Computed values

Compound  Symmetry  Method  Result
VRhIrGa  I-4m2  r²SCAN  ⟨q_Bader⟩(V) 1.29 e; ⟨q_Bader⟩(Rh) -0.65 e; ⟨q_Bader⟩(Ir) -1.16 e; ⟨q_Bader⟩(Ga) 0.52 e
C₂H₇FeO₈P  P2₁/c  r2SCAN+U+rVV10  ⟨q_Bader⟩(Fe) 1.56 e; ⟨q_Bader⟩(H) 0.57 e; ⟨q_Bader⟩(C) 0.82 e; ⟨q_Bader⟩(P) 3.64 e; ⟨q_Bader⟩(O) -1.36 e
Ca₆CuIn₃  P2₁/m  r²SCAN  ⟨q_Bader⟩(Ca) 1.24 e; ⟨q_Bader⟩(Cu) -2.07 e; ⟨q_Bader⟩(In) -1.80 e
Y₆As₅  C2/m  r2SCAN+rVV10  ⟨q_Bader⟩(Y) 1.64 e; ⟨q_Bader⟩(As) -1.93 e
PdSbTe4  P2/m  r2SCAN+rVV10  ⟨q_Bader⟩(Pd) -0.13 e; ⟨q_Bader⟩(Sb) 0.51 e; ⟨q_Bader⟩(Te) -0.10 e
SrBe₃O₄  P-62c  r²SCAN  ⟨q_Bader⟩(Sr) 1.62 e; ⟨q_Bader⟩(Be) 1.75 e; ⟨q_Bader⟩(O) -1.72 e
MgGaRhO₄  P4₁22  r²SCAN  ⟨q_Bader⟩(Mg) 1.76 e; ⟨q_Bader⟩(Ga) 1.92 e; ⟨q_Bader⟩(Rh) 1.35 e; ⟨q_Bader⟩(O) -1.26 e
Sr₂Ni₃PtSb₄  P-4m2  r²SCAN  ⟨q_Bader⟩(Sr) 1.40 e; ⟨q_Bader⟩(Ni) -0.33 e; ⟨q_Bader⟩(Pt) -1.04 e; ⟨q_Bader⟩(Sb) -0.20 e
LaPd₄Te₂  P4₂/mnm  r²SCAN  ⟨q_Bader⟩(La) 1.61 e; ⟨q_Bader⟩(Pd) -0.25 e; ⟨q_Bader⟩(Te) -0.30 e
Co₂PdSn₄  R-3m  r²SCAN  ⟨q_Bader⟩(Co) -0.44 e; ⟨q_Bader⟩(Pd) -0.65 e; ⟨q_Bader⟩(Sn) 0.38 e
Hf₃Ge  P4₂/n  r²SCAN  ⟨q_Bader⟩(Hf) 0.69 e; ⟨q_Bader⟩(Ge) -2.08 e
HfTiCSe  P-3m1  r²SCAN  ⟨q_Bader⟩(Hf) 1.83 e; ⟨q_Bader⟩(Ti) 1.60 e; ⟨q_Bader⟩(C) -2.17 e; ⟨q_Bader⟩(Se) -1.25 e
Na2Ag2NpTe4  C2/m  r2SCAN+rVV10  ⟨q_Bader⟩(Na) 0.86 e; ⟨q_Bader⟩(Ag) 0.05 e; ⟨q_Bader⟩(Np) 1.68 e; ⟨q_Bader⟩(Te) -0.88 e
RbPd₂S₃  R-3m  r²SCAN  ⟨q_Bader⟩(Rb) 0.83 e; ⟨q_Bader⟩(Pd) 0.38 e; ⟨q_Bader⟩(S) -0.53 e
YScO₃  Pnma  r²SCAN  ⟨q_Bader⟩(Y) 2.22 e; ⟨q_Bader⟩(Sc) 2.08 e; ⟨q_Bader⟩(O) -1.43 e
SrRh₂Cu  R3m  r²SCAN  ⟨q_Bader⟩(Sr) 1.41 e; ⟨q_Bader⟩(Rh) -0.61 e; ⟨q_Bader⟩(Cu) -0.19 e
W₃Rh₅  Amm2  r²SCAN  ⟨q_Bader⟩(W) 0.81 e; ⟨q_Bader⟩(Rh) -0.49 e
Ti₂Mn₂Ir₂GaAl  C222  r²SCAN  ⟨q_Bader⟩(Ti) 1.38 e; ⟨q_Bader⟩(Mn) 0.27 e; ⟨q_Bader⟩(Ir) -2.52 e; ⟨q_Bader⟩(Ga) 0.06 e; ⟨q_Bader⟩(Al) 1.69 e
La₂PI₂  P-3m1  r2SCAN+rVV10  ⟨q_Bader⟩(La) 1.64 e; ⟨q_Bader⟩(P) -1.90 e; ⟨q_Bader⟩(I) -0.69 e
K2NiBr2Cl4  I4/mmm  r2SCAN+U+rVV10  ⟨q_Bader⟩(K) 0.87 e; ⟨q_Bader⟩(Ni) 1.04 e; ⟨q_Bader⟩(Br) -0.38 e; ⟨q_Bader⟩(Cl) -0.51 e
Na2(OH)I  P21/m  r²SCAN  ⟨q_Bader⟩(Na) 0.87 e; ⟨q_Bader⟩(O) -1.42 e; ⟨q_Bader⟩(H) 0.52 e; ⟨q_Bader⟩(I) -0.85 e
La₄Ni₂Ga₅  P2/m  r²SCAN  ⟨q_Bader⟩(La) 1.32 e; ⟨q_Bader⟩(Ni) -0.79 e; ⟨q_Bader⟩(Ga) -0.74 e
LaAu₆Zn₆  Immm  r²SCAN  ⟨q_Bader⟩(La) 1.67 e; ⟨q_Bader⟩(Au) -0.66 e; ⟨q_Bader⟩(Zn) 0.38 e
C₁₈H₂₀  P-1  r2SCAN+rVV10  ⟨q_Bader⟩(C) -0.03 e; ⟨q_Bader⟩(H) 0.02 e
Y₅Mg₂₄  I-43m  r²SCAN  ⟨q_Bader⟩(Y) 1.13 e
NbRhZn₂  F-43m  r²SCAN  ⟨q_Bader⟩(Nb) 1.11 e; ⟨q_Bader⟩(Rh) -1.18 e; ⟨q_Bader⟩(Zn) 0.03 e
Zr2FeIr3Si4  P-4m2  r²SCAN  ⟨q_Bader⟩(Zr) 1.77 e; ⟨q_Bader⟩(Fe) -0.04 e; ⟨q_Bader⟩(Ir) -2.69 e; ⟨q_Bader⟩(Si) 1.14 e
GdMnGe  Pnma  r²SCAN  ⟨q_Bader⟩(Gd) 1.36 e; ⟨q_Bader⟩(Mn) 0.27 e; ⟨q_Bader⟩(Ge) -1.63 e
HfZr₂Ni₂Pd₂P₄  Pm  r²SCAN  ⟨q_Bader⟩(Hf) 1.80 e; ⟨q_Bader⟩(Zr) 1.70 e; ⟨q_Bader⟩(Ni) -0.14 e; ⟨q_Bader⟩(Pd) -0.39 e; ⟨q_Bader⟩(P) -1.04 e
Rb₃V₂Cl₉  P6₃/mmc  r2SCAN+U+rVV10  ⟨q_Bader⟩(Rb) 0.88 e; ⟨q_Bader⟩(V) 1.76 e; ⟨q_Bader⟩(Cl) -0.68 e
Sr₂Pb₂DyCu₃O₈  P4/mmm  r2SCAN+U  ⟨q_Bader⟩(Sr) 1.62 e; ⟨q_Bader⟩(Pb) 1.17 e; ⟨q_Bader⟩(Dy) 2.19 e; ⟨q_Bader⟩(Cu) 0.91 e; ⟨q_Bader⟩(O) -1.31 e
RaCo(SO₄)₂  P-1  r2SCAN+U  ⟨q_Bader⟩(Ra) 1.76 e; ⟨q_Bader⟩(Co) 1.54 e; ⟨q_Bader⟩(S) 4.09 e; ⟨q_Bader⟩(O) -1.44 e